* C14 Co$_{2}$Nb [No. 194]: r2SCAN niobium site moment 0.34 μ_B